In-Ga-Zn oxide (amorphous, 2:1:2 metal atomic ratio), In atom (neighbours O at 2.07, 2.08, 2.14, 2.27 and 2.29 Å; nearest metal Ga at 3.00 Å; 5.42 Å from the defect) at an O vacancy (charge +1; the missing O was bonded to 2 In, 1 Ga and 1 Zn; nearest metals Ga at 1.8 Å, Zn at 1.9 Å, In at 2.7 Å, In at 2.8 Å and Zn at 3.3 Å)
functional: LAK on r2SCAN geometries
remark: a learned potential made the glass; this form is never the stable one in HSE06
atomic s spin population ρs in the PAW sphere: 0.001 electrons
p-orbital spin population in the atom's PAW sphere: 0.000 electrons
d contribution to the atomic spin moment inside the PAW sphere: 0.000 electrons

amorphous Ga-Zn oxide (Ga:Zn = 1:1), O atom (neighbours Ga at 1.87 Å (which has 4 O), Ga at 1.89 Å (3 O), Ga at 1.93 Å (4 O); 2.81 Å from the defect) at an O vacancy (charge +1; the missing O was bonded to 2 Ga and 1 Zn; nearest metals Ga at 1.8 Å, Zn at 2.1 Å, Ga at 2.6 Å, Zn at 3.2 Å and Ga at 3.5 Å)
functional: r2SCAN
remark: a learned potential made the glass; this form is never the stable one in HSE06
atomic s spin population ρs in the PAW sphere: 0.007 electrons
p-orbital spin population in the atom's PAW sphere: 0.040 electrons

non-crystalline InGaZnO4 formed by cooling at 3 kelvin per picosecond, Ga atom (neighbours O at 1.78, 1.80 and 1.82 Å; nearest metal Ga at 2.55 Å; 1.87 Å from the defect) at an O vacancy (charge +1; the missing O was bonded to 3 Ga; nearest metals Ga at 1.9 Å, Ga at 1.9 Å, Ga at 2.2 Å, Ga at 2.9 Å and Zn at 3.4 Å)
functional: LAK on r2SCAN geometries
remark: a learned potential made the glass; this form is never the stable one in HSE06
atomic s spin population ρs in the PAW sphere: 0.014 electrons
p-orbital spin population in the atom's PAW sphere: 0.060 electrons
d contribution to the atomic spin moment inside the PAW sphere: 0.028 electrons

In-Ga-Zn oxide (amorphous, 1:4:1 metal atomic ratio), O atom (neighbours Ga at 1.81 Å (which has 3 O), Ga at 2.09 Å (5 O), In at 2.09 Å (5 O); 3.63 Å from the defect) at interstitial H (charge 0; as a hydroxyl; nearest metals Ga at 2.1 Å, Ga at 2.4 Å, Zn at 2.4 Å, Ga at 2.6 Å and Ga at 3.3 Å)
functional: r2SCAN
remark: a learned potential made the glass; it may ionize in a larger cell; this form is never the stable one in HSE06
atomic s spin population ρs in the PAW sphere: 0.005 electrons
p-orbital spin population in the atom's PAW sphere: 0.075 electrons

amorphous gallium zinc oxide with an atomic Ga:Zn ratio of 1:2, Zn atom (neighbours O at 1.95, 2.04, 2.06 and 2.08 Å; nearest metal Zn at 2.92 Å; 4.07 Å from the defect) at an O vacancy holding one H (charge 0; as H on metal; the missing O was bonded to 4 Zn; nearest metals Zn at 1.7 Å, Zn at 2.0 Å, Zn at 2.3 Å, Zn at 2.7 Å and Zn at 3.2 Å)
functional: LAK on r2SCAN geometries
remark: a learned potential made the glass; it may ionize in a larger cell; this form is never the stable one in HSE06
atomic s spin population ρs in the PAW sphere: 0.000 electrons
p-orbital spin population in the atom's PAW sphere: 0.002 electrons
d contribution to the atomic spin moment inside the PAW sphere: 0.011 electrons

In-Ga-Zn oxide (amorphous, 1:1:4 metal atomic ratio), Zn atom (neighbours O at 1.92, 1.95 and 1.96 Å; nearest metal Ga at 2.70 Å; 1.92 Å from the defect) at an O vacancy (charge +1; the missing O was bonded to 1 In and 2 Zn; nearest metals Zn at 1.8 Å, In at 1.9 Å, Zn at 1.9 Å, Zn at 2.9 Å and In at 3.0 Å)
functional: LAK on r2SCAN geometries
remark: a learned potential made the glass; this form is never the stable one in HSE06
atomic s spin population ρs in the PAW sphere: 0.008 electrons
p-orbital spin population in the atom's PAW sphere: 0.026 electrons
d contribution to the atomic spin moment inside the PAW sphere: 0.017 electrons

non-crystalline Ga2O3, Ga atom (neighbours O at 1.82, 1.83, 1.87 and 1.88 Å; nearest metal Ga at 2.99 Å; 4.13 Å from the defect) at an O vacancy holding one H (charge 0; as H on metal; the missing O was bonded to 3 Ga; nearest metals Ga at 1.2 Å, Ga at 1.8 Å, Ga at 2.5 Å, Ga at 3.1 Å and Ga at 3.2 Å)
functional: HSE06 on r2SCAN geometries
remark: a learned potential made the glass; this form is never the stable one in HSE06
atomic s spin population ρs in the PAW sphere: 0.002 electrons
p-orbital spin population in the atom's PAW sphere: 0.002 electrons
d contribution to the atomic spin moment inside the PAW sphere: 0.001 electrons

amorphous In-Ga-Zn oxide (In:Ga:Zn = 3:2:1), O atom (neighbours Ga at 1.83 Å (which has 4 O), In at 2.12 Å (4 O), In at 2.18 Å (6 O); 4.22 Å from the defect) at an O vacancy holding one H (charge 0; as H on metal; the missing O was bonded to 1 In, 1 Ga and 1 Zn; nearest metals Zn at 1.9 Å, Ga at 1.9 Å, In at 2.2 Å, Ga at 3.3 Å and Ga at 3.8 Å)
functional: HSE06 on r2SCAN geometries
remark: a learned potential made the glass; this form is never the stable one in HSE06
atomic s spin population ρs in the PAW sphere: 0.010 electrons
p-orbital spin population in the atom's PAW sphere: 0.074 electrons

amorphous gallium zinc oxide with an atomic Ga:Zn ratio of 5:1, H atom (neighbours Ga at 1.67 Å (which has 3 O), Ga at 1.88 Å (3 O); nearest O at 2.71 and 2.72 Å) at an O vacancy holding one H (charge 0; as H on metal; the missing O was bonded to 3 Ga; nearest metals Ga at 1.8 Å, Ga at 1.9 Å, Ga at 2.8 Å, Ga at 2.9 Å and Zn at 3.4 Å)
functional: LAK on r2SCAN geometries
remark: a learned potential made the glass; the structure isn't a minimum in HSE06; this form is never the stable one in HSE06
atomic s spin population ρs in the PAW sphere: 0.019 electrons

In-Ga-Zn oxide (amorphous, 1:3:6 metal atomic ratio), O atom (neighbours Ga at 1.86 Å (which has 3 O), Zn at 1.89 Å (4 O), In at 2.11 Å (5 O); 2.93 Å from the defect) at an O vacancy (charge +1; the missing O was bonded to 1 Ga and 3 Zn; nearest metals Ga at 1.7 Å, Zn at 2.1 Å, Zn at 2.4 Å, Zn at 2.7 Å and Zn at 3.3 Å)
functional: r2SCAN
remark: a learned potential made the glass; this form is never the stable one in HSE06
atomic s spin population ρs in the PAW sphere: 0.007 electrons
p-orbital spin population in the atom's PAW sphere: 0.035 electrons

In-Ga-Zn oxide (amorphous, 4:1:1 metal atomic ratio), In atom (neighbours O at 2.04, 2.08, 2.09 and 2.09 Å; H at 2.21 Å; nearest metal Zn at 3.12 Å; 2.21 Å from the defect) at interstitial H (charge 0; as H on metal; nearest metals Zn at 2.0 Å, In at 2.2 Å, Zn at 2.6 Å, In at 2.8 Å and In at 3.1 Å)
functional: LAK on r2SCAN geometries
remark: a learned potential made the glass; the structure isn't a minimum in HSE06; this form is never the stable one in HSE06
atomic s spin population ρs in the PAW sphere: -0.010 electrons
p-orbital spin population in the atom's PAW sphere: -0.004 electrons
d contribution to the atomic spin moment inside the PAW sphere: 0.013 electrons

In-Ga-Zn oxide (amorphous, 2:1:3 metal atomic ratio), In atom (neighbours O at 2.06, 2.06, 2.08, 2.17 and 2.29 Å; nearest metal Zn at 3.28 Å; 4.36 Å from the defect) at an O vacancy (charge +1; the missing O was bonded to 2 In and 2 Zn; nearest metals Zn at 2.0 Å, In at 2.0 Å, In at 2.4 Å, Zn at 2.8 Å and In at 3.4 Å)
functional: r2SCAN
remark: a learned potential made the glass; it may ionize in a larger cell; this form is never the stable one in HSE06
atomic s spin population ρs in the PAW sphere: 0.003 electrons
p-orbital spin population in the atom's PAW sphere: 0.000 electrons
d contribution to the atomic spin moment inside the PAW sphere: 0.000 electrons

amorphous gallium zinc oxide with an atomic Ga:Zn ratio of 2:1, Zn atom (neighbours O at 1.96, 1.99, 2.00, 2.08 and 2.19 Å; nearest metal Ga at 2.79 Å; 4.41 Å from the defect) at interstitial H (charge 0; as H on metal; nearest metals Zn at 1.7 Å, Zn at 1.8 Å, Zn at 2.1 Å, Ga at 3.3 Å and Ga at 3.5 Å)
functional: LAK on r2SCAN geometries
remark: a learned potential made the glass; this form is never the stable one in HSE06
atomic s spin population ρs in the PAW sphere: -0.005 electrons
p-orbital spin population in the atom's PAW sphere: -0.005 electrons
d contribution to the atomic spin moment inside the PAW sphere: 0.051 electrons

In-Ga-Zn oxide (amorphous, 5:1:6 metal atomic ratio), In atom (neighbours O at 2.09, 2.09, 2.10, 2.14 and 2.34 Å; nearest metal Zn at 2.90 Å; 2.5 Å from the defect) at an O vacancy (charge +1; the missing O was bonded to 2 In and 2 Zn; nearest metals In at 2.0 Å, Zn at 2.0 Å, In at 2.5 Å, Zn at 2.7 Å and Zn at 3.1 Å)
functional: r2SCAN
remark: a learned potential made the glass; it may ionize in a larger cell; this form is never the stable one in HSE06
atomic s spin population ρs in the PAW sphere: 0.015 electrons
p-orbital spin population in the atom's PAW sphere: 0.006 electrons
d contribution to the atomic spin moment inside the PAW sphere: 0.005 electrons

amorphous Ga-Zn oxide (Ga:Zn = 1:5), Zn atom (neighbours O at 1.87, 1.94 and 2.02 Å; nearest metal Zn at 2.65 Å; 2.05 Å from the defect) at an O vacancy (charge +1; the missing O was bonded to 1 Ga and 3 Zn; nearest metals Zn at 1.4 Å, Zn at 2.1 Å, Zn at 2.2 Å, Ga at 2.3 Å and Zn at 3.4 Å)
functional: HSE06 on r2SCAN geometries
remark: a learned potential made the glass; this form is never the stable one in HSE06
atomic s spin population ρs in the PAW sphere: 0.044 electrons
p-orbital spin population in the atom's PAW sphere: 0.056 electrons
d contribution to the atomic spin moment inside the PAW sphere: 0.010 electrons

amorphous indium gallium oxide with an atomic In:Ga ratio of 1:5, Ga atom (neighbours O at 1.78, 1.81 and 1.81 Å; H at 1.88 Å; nearest metal In at 3.06 Å; 1.88 Å from the defect) at an O vacancy holding two H (charge +1; as H2; the missing O was bonded to 1 In and 2 Ga; nearest metals Ga at 1.9 Å, Ga at 2.2 Å, In at 2.4 Å, Ga at 3.3 Å and Ga at 3.6 Å)
functional: HSE06 on r2SCAN geometries
remark: a learned potential made the glass; this form is never the stable one in HSE06
atomic s spin population ρs in the PAW sphere: 0.012 electrons
p-orbital spin population in the atom's PAW sphere: 0.029 electrons
d contribution to the atomic spin moment inside the PAW sphere: 0.014 electrons

amorphous In-Zn oxide (In:Zn = 1:1), O atom (neighbours Zn at 2.11 Å (which has 4 O), In at 2.12 Å (5 O), In at 2.15 Å (5 O), In at 2.22 Å (6 O); 3.47 Å from the defect) at an O vacancy (charge +1; the missing O was bonded to 3 In and 1 Zn; nearest metals Zn at 1.8 Å, In at 2.1 Å, In at 2.1 Å, In at 2.9 Å and In at 3.1 Å)
functional: HSE06 on r2SCAN geometries
remark: a learned potential made the glass; it may ionize in a larger cell; this form is never the stable one in HSE06
atomic s spin population ρs in the PAW sphere: 0.006 electrons
p-orbital spin population in the atom's PAW sphere: 0.048 electrons

amorphous indium gallium oxide with an atomic In:Ga ratio of 1:1, O atom (neighbours Ga at 1.86 Å (which has 3 O), In at 2.20 Å (6 O), In at 2.21 Å (6 O), In at 2.40 Å (6 O); 3.1 Å from the defect) at an O vacancy (charge +1; the missing O was bonded to 1 In and 2 Ga; nearest metals Ga at 1.7 Å, In at 1.9 Å, Ga at 2.6 Å, Ga at 3.3 Å and In at 3.4 Å)
functional: HSE06 on r2SCAN geometries
remark: a learned potential made the glass; this form is never the stable one in HSE06
atomic s spin population ρs in the PAW sphere: 0.003 electrons
p-orbital spin population in the atom's PAW sphere: 0.033 electrons

amorphous indium gallium oxide with an atomic In:Ga ratio of 3:1, In atom (neighbours O at 2.09, 2.13, 2.14, 2.15 and 2.24 Å; nearest metal Ga at 2.98 Å; 2.21 Å from the defect) at an O vacancy (charge +1; the missing O was bonded to 1 In and 2 Ga; nearest metals Ga at 1.7 Å, Ga at 2.2 Å, In at 2.2 Å, In at 3.2 Å and Ga at 3.2 Å)
functional: r2SCAN
remark: a learned potential made the glass; this form is never the stable one in HSE06
atomic s spin population ρs in the PAW sphere: 0.010 electrons
p-orbital spin population in the atom's PAW sphere: 0.020 electrons
d contribution to the atomic spin moment inside the PAW sphere: 0.016 electrons

In-Ga-Zn oxide (amorphous, 1:3:2 metal atomic ratio), Ga atom (neighbours O at 1.79, 1.79 and 1.83 Å; nearest metal In at 2.90 Å; 2.42 Å from the defect) at an O vacancy (charge +1; the missing O was bonded to 2 Ga and 1 Zn; nearest metals Zn at 2.0 Å, Ga at 2.3 Å, Ga at 2.4 Å, Ga at 3.0 Å and In at 3.4 Å)
functional: HSE06 on r2SCAN geometries
remark: a learned potential made the glass; this form is never the stable one in HSE06
atomic s spin population ρs in the PAW sphere: 0.041 electrons
p-orbital spin population in the atom's PAW sphere: 0.065 electrons
d contribution to the atomic spin moment inside the PAW sphere: 0.018 electrons

amorphous indium gallium oxide with an atomic In:Ga ratio of 1:2, In atom (neighbours O at 2.08, 2.14, 2.17, 2.17 and 2.23 Å; nearest metal Ga at 3.14 Å; 4.77 Å from the defect) at an O vacancy holding one H (charge 0; as H on metal; the missing O was bonded to 2 Ga; nearest metals Ga at 1.6 Å, Ga at 1.9 Å, Ga at 2.6 Å, In at 3.2 Å and Ga at 3.5 Å)
functional: LAK on r2SCAN geometries
remark: a learned potential made the glass; it may ionize in a larger cell; this form is never the stable one in HSE06
atomic s spin population ρs in the PAW sphere: 0.003 electrons
p-orbital spin population in the atom's PAW sphere: 0.001 electrons
d contribution to the atomic spin moment inside the PAW sphere: 0.000 electrons

In-Ga-Zn oxide (amorphous, 2:2:1 metal atomic ratio), Zn atom (neighbours O at 1.98, 2.00, 2.01 and 2.19 Å; H at 1.66 Å; nearest metal Ga at 3.02 Å; 1.66 Å from the defect) at interstitial H (charge 0; as H on metal; nearest metals Zn at 1.7 Å, Ga at 1.9 Å, In at 2.9 Å, Ga at 3.1 Å and In at 3.1 Å)
functional: HSE06 on r2SCAN geometries
remark: a learned potential made the glass; the structure isn't a minimum in HSE06; this form is never the stable one in HSE06
atomic s spin population ρs in the PAW sphere: -0.004 electrons
p-orbital spin population in the atom's PAW sphere: 0.011 electrons
d contribution to the atomic spin moment inside the PAW sphere: 0.077 electrons

amorphous In-Zn oxide (In:Zn = 2:1), O atom (neighbours In at 2.10 Å (which has 4 O), In at 2.20 Å (6 O), In at 2.21 Å (5 O), In at 2.29 Å (6 O); 3.2 Å from the defect) at an O vacancy (charge +1; the missing O was bonded to 3 In; nearest metals In at 1.9 Å, In at 2.1 Å, In at 2.2 Å, Zn at 3.5 Å and Zn at 3.6 Å)
functional: LAK on r2SCAN geometries
remark: a learned potential made the glass; the structure isn't a minimum in HSE06; it may ionize in a larger cell; this form is never the stable one in HSE06
atomic s spin population ρs in the PAW sphere: 0.006 electrons
p-orbital spin population in the atom's PAW sphere: 0.051 electrons

In-Ga-Zn oxide (amorphous, 5:1:3 metal atomic ratio), In atom (neighbours O at 2.11, 2.19, 2.21, 2.25, 2.34 and 2.42 Å; nearest metal Ga at 3.03 Å; 4.7 Å from the defect) at an O vacancy (charge +1; the missing O was bonded to 2 In, 1 Ga and 1 Zn; nearest metals Ga at 1.8 Å, Zn at 2.0 Å, In at 2.5 Å, In at 3.0 Å and Ga at 3.5 Å)
functional: LAK on r2SCAN geometries
remark: a learned potential made the glass; this form is never the stable one in HSE06
atomic s spin population ρs in the PAW sphere: 0.001 electrons
p-orbital spin population in the atom's PAW sphere: 0.000 electrons
d contribution to the atomic spin moment inside the PAW sphere: 0.000 electrons